First-principles data

Calculations on a tin atom occupying a magnesium lattice site (next to 12 Cu, 1 In and 3 Mg) in trigonal Mg$_3$Cu$_8$In in No. 156 (1/9 substitution) with HSE (remark: doubtful: it includes the strain energy of another functional's geometry) yield a substitution energy of 0.16 eV. Calculations on a silicon atom occupying a copper lattice site in T′-phase lanthanum copper oxide (1/5 substitution) with MACE-MPA-0 (machine-learned potential) (remark: doubtful) yield a substitution energy of -5.25 eV. With PET-OMat-S (machine-learned potential), we obtain for a copper atom occupying a nickel lattice site (site 2 of 7) in monoclinic CoNi$_7$Ge$_4$ in No. 6 (1/14 substitution) a substitution energy of 0.63 eV. With r²SCAN, we obtain for a zirconium atom occupying a niobium lattice site in tetragonal Ti$_4$NbAl$_{11}$ in No. 99 (1/4 substitution) a substitution energy of 0.11 eV. With GGA-PBEsol, we obtain for an aluminum atom occupying a nickel lattice site (site 1 of 3) in hexagonal CoNi$_7$ in No. 187 (1/21 substitution) a substitution energy of -1.65 eV. Calculations on a palladium atom occupying a ruthenium lattice site in orthorhombic Ta$_2$RuCo$_5$ in No. 65 (1/4 substitution) with r2SCAN+rVV10 yield a substitution energy of -0.14 eV. Calculations on a chlorine atom occupying an iodine lattice site (2-fold site) in tetragonal Cs$_2$CaI$_4$ in No. 139 (1/20 substitution) with SevenNet-l3i5 (machine-learned potential) yield a substitution energy of -0.73 eV. Calculations on a lead atom occupying a vanadium lattice site in monoclinic ordered Zr$_{0.5}$Ti$_{1.5}$VC$_3$ in No. 12 (1/6 substitution) with HSE yield a substitution energy of 8.55 eV. Calculations on tungsten on a lattice site in elemental silver (1/27 substitution) with HSE (remark: doubtful) yield a substitution energy of 4.48 eV. With r2SCAN+D3(BJ), we obtain for a sodium atom occupying a niobium lattice site in trigonal niobium(II) sulfide in No. 156 (1/18 substitution) a substitution energy of -0.18 eV. With DFT-LDA, we obtain for a silver atom occupying a palladium lattice site in monoclinic Cs$_2$PdSb$_2$ in No. 15 (1/6 substitution) (remark: doubtful: it includes the strain energy of another functional's geometry) a substitution energy of 0.94 eV. Calculations on a lutetium atom occupying a magnesium lattice site in rocksaline MgMoN$_2$ (1/8 substitution) with rVV10 (remark: doubtful: it includes the strain energy of another functional's geometry) yield a substitution energy of 0.46 eV. Calculations on a silver atom occupying a palladium lattice site in cubic Sc$_2$Pd in No. 227 (1/8 substitution) with PET-OMat-S (machine-learned potential) yield a substitution energy of 1.30 eV. Calculations on a gallium atom occupying a zinc lattice site in cubic Ra$_2$ZnTeO$_6$ in No. 225 (1/4 substitution) with r²SCAN yield a substitution energy of 0.10 eV. With HSE, we obtain for an iridium atom occupying a silicon lattice site in trigonal tantalum disilicide in No. 151 (1/18 substitution) a substitution energy of 1.14 eV. Calculations on a bismuth atom occupying a platinum lattice site (site 2 of 2) in trigonal ZrTa$_2$Pt$_2$Se$_{10}$ in No. 156 (1/6 substitution) with HSE06+D3(BJ) (remark: doubtful: it includes the strain energy of another functional's geometry) yield a substitution energy of 1.68 eV. With GGA-PBEsol, we obtain for Sn substituting for Ge in GeSi5 in Amm2 (1 in 12) a substitution energy of 0.47 eV. With SevenNet-0 (machine-learned potential), we obtain for a strontium atom occupying a barium lattice site in hexagonal LiBaP in No. 187 (1/8 substitution) a substitution energy of 0.07 eV. With GGA-PBEsol, we obtain for a chlorine atom occupying a tellurium lattice site in orthorhombic lead(II) telluride in No. 63 (1/16 substitution) a substitution energy of -0.53 eV. Calculations on a silver atom occupying a magnesium lattice site in CaTi2O4-type magnesium aluminum oxide (1/10 substitution) with PET-OMat-S (machine-learned potential) yield a substitution energy of 6.44 eV. With HSE, we obtain for a tin atom occupying a gallium lattice site (site 1 of 3) in monoclinic In$_3$Ga$_3$P$_5$As in No. 6 (1/6 substitution) (remark: doubtful: it includes the strain energy of another functional's geometry) a substitution energy of 1.67 eV. Calculations on a lanthanum atom occupying a zirconium lattice site in cubic ordered BaZr$_{0.5}$Ti$_{0.5}$O$_3$ in No. 225 (1/4 substitution) with MACE-MPA-0 (machine-learned potential) yield a substitution energy of 2.71 eV. With r²SCAN, we obtain for Sc substituting for Ca in CaMgNiGe2 in I-4m2 (1 in 5) a substitution energy of -0.07 eV. Calculations on a lead atom occupying a tin lattice site in tetragonal Ni$_3$Sn in No. 139 (1/8 substitution) with r²SCAN yield a substitution energy of 1.24 eV. With HSE, we obtain for a phosphorus atom occupying a selenium lattice site (next to 2 Hg and 2 Zn) in orthorhombic HgZn$_2$SSe$_2$ in No. 44 (1/10 substitution) (remark: doubtful: it includes the strain energy of another functional's geometry) a substitution energy of 2.09 eV. With SevenNet-0 (machine-learned potential), we obtain for an iodine atom occupying a sulfur lattice site (site 2 of 3) in trigonal Pb$_6$S$_5$Se in No. 164 (1/15 substitution) a substitution energy of -0.05 eV. With HSE, we obtain for an antimony atom occupying a germanium lattice site (site 1 of 5) in monoclinic VMo$_3$Ge$_5$Si$_3$ in No. 6 (1/10 substitution) a substitution energy of 0.24 eV. Calculations on a cesium atom occupying a francium lattice site in hexagonal FrScSe$_2$ in No. 194 (1/8 substitution) with HSE (remark: doubtful: it includes the strain energy of another functional's geometry) yield a substitution energy of -0.22 eV. Calculations on Cd substituting for V in CaV2O6 in C2/m (1 in 6) with r²SCAN yield a substitution energy of 11.21 eV. With r2SCAN+SOC, we obtain for a rubidium atom occupying a barium lattice site in orthorhombic BaPtAuAs$_2$ in No. 67 (1/6 substitution) (remark: doubtful: it includes the strain energy of another functional's geometry) a substitution energy of 2.30 eV. Calculations on an antimony atom occupying a bismuth lattice site in triclinic BaCuBiTe$_3$ in No. 2 (1/6 substitution) with HSE (remark: doubtful: it includes the strain energy of another functional's geometry) yield a substitution energy of 0.42 eV. Calculations on a zirconium atom occupying a barium lattice site in CaC2-type barium dioxide (1/16 substitution) with HSE (remark: doubtful: the cells may differ in a second way, such as a distortion that only some of them made, so their differences needn't come from the stated change) yield a substitution energy of -1.89 eV.